r2SCAN gives an O atom (bonded to 1 Ga and 2 Zn at 1.83 to 1.92 Å) in InGaZnO4 in the amorphous phase (undefected host, quenched structure no. 3) (remark: such values missed their lab check; a learned potential made the glass) a quadrupole coupling C_Q of ¹⁷O of 5.83 MHz and a field-gradient asymmetry η of 0.36.